{"formula": "BiO2ScTe", "sg": "I4mm", "case": "(110) in-plane biaxial strain of -2%", "xc": "GGA-PBEsol", "E(ε) − E(0) [meV atom⁻¹]": 8.574, "half-trace of the in-plane stress tensor (compression negative) [GPa]": -3.790}
{"formula": "O3ScY", "sg": "Imma", "xc": "MACE-MPA-0 (machine-learned potential)", "average volume per atom [Å³ per atom]": 12.9}